## tetragonal magnesium lanthanum silver silicide (MgLaAgSi$_{2}$) [I-4m2, #119]
mBEEF results
density of states within about 0.2 eV of the Fermi level: 0.392 states/eV per atom